| formula | symmetry | case | method | remark | vacuum work function [eV] |
|---|---|---|---|---|---|
| Ni₄Cu₃(100) slab | I4/mmm, no. 139 | 6.2 Å film | HSE06 hybrid DFT | doubtful | 4.20 |
| BaPdInGa(11-20) slab | R3m, no. 160 | 8.9 Å film | DFT (PBEsol) | - | 3.28 |
| Au₃SbBi₂ | - | (100)-oriented film, about 14 Å thick ({11-20} on the underlying hexagonal axes), with Sn for the outermost Bi | DFT (PBEsol) | - | 4.30 |
| HfAuAl(11-20) slab | P-6m2, no. 187 | 6.6 Å film | MS1 | - | 4.45 |
| WRh₃(100) slab | I4/mmm, no. 139 | 9.5 Å film | r2SCAN meta-GGA | - | 4.85 |
| BaAuNiSn₂(100) slab | P4/nmm, no. 129 | 4.7 Å film | SCAN+rVV10 | - | 2.90 |
| CaIn₃Bi₂(110) slab | C2/c, no. 15 | 11.2 Å film | HISS | - | 4.32 |
| Hf3RuZn2 | P4/mmm | (110) surface, 9.1 Å film | N12 | - | 3.93 |
| Pt₅Cu₇(010) slab | C2/m, no. 12 | 8.1 Å film | r2SCAN meta-GGA | - | 4.74 |
| Cs₂RbNbOF₅(100) slab | I4mm, no. 107 | 9.9 Å film | r2SCAN+D3(BJ)-ATM | - | 1.72 |
| IrSbAs | - | (001)-oriented film, about 9 Å thick (on the ordered crystal's own axes), with P for the outermost As | r2SCAN meta-GGA | - | 4.80 |
| Y₄Ru₃Ni | - | (100)-oriented film, about 7 Å thick ({110} on the underlying cubic axes) | r2SCAN meta-GGA | - | 3.80 |
| Au₆Ag₅Sn(010) slab | C2/m, no. 12 | 13.1 Å film | vdW-DF-C09 | - | 4.45 |
| YbHg(110) slab | Pm-3m, no. 221 | 15.6 Å film | HSE06 hybrid DFT | - | 3.24 |
| Sc6BiSe3 | P21/m | (010) surface, 7.7 Å film | HSE06 hybrid DFT | - | 3.38 |
| ordered VTa₀.₅Nb₀.₅O₄(010) slab | Immm, no. 71 | 9.8 Å film | SCAN+rVV10 | - | 4.67 |